| Formula | Case | Method | Intrinsic atomic orbital (IAO) charge of the Ce atom [e] | Average IAO charge per C6H4O2 ligand [e] | Intrinsic atomic orbital (IAO) charge of the C6H5O2 ligand [e] | OH ligand charge (IAO) [e] | net atomic charge of the most positive H from IAO population analysis [e] | Ce spin population |
|---|---|---|---|---|---|---|---|---|
| [Ce(C6H4O2)2(C6H5O2)(OH)]³⁻ anion in water | roughly octahedral, doublet, ligand bound by 5 phenolic O, protonated at phenolic O; ligand, in any protonation state: catecholate | ωB97M-V/SMD//B3LYP-D4 with no outer waters | 1.23 | -1.40 | -0.83 | -0.60 | 0.374 | 1.01 |